Computed values

[PBEsol] TaZnGe2 (space group P4/nmm): formation energy = -0.06 eV/atom
[r2SCAN+rVV10] Mg2YFe2 (space group I4/mmm): formation energy = 0.24 eV/atom
[r2SCAN-L] Mg3Zr (space group P4/mmm): formation energy = -0.01 eV/atom
[SCAN+rVV10] Ca2Pd3Ga (space group R-3m): formation energy = -0.85 eV/atom
[r2SCAN+D3(BJ)-ATM] RbCsAu4P2 (space group I-4m2): formation energy = -0.45 eV/atom
[r2SCAN] AlIn3P3Sb (space group Pm): formation energy = -0.37 eV/atom
[PBEsol+D3] BaAlInSe2Te2 (space group Ama2) (remark: doubtful: it includes the strain energy of another functional's geometry): formation energy = -0.93 eV/atom
[WC] SnGeSi8C2 (space group Cm) (remark: doubtful: it includes the strain energy of another functional's geometry): formation energy = 0.39 eV/atom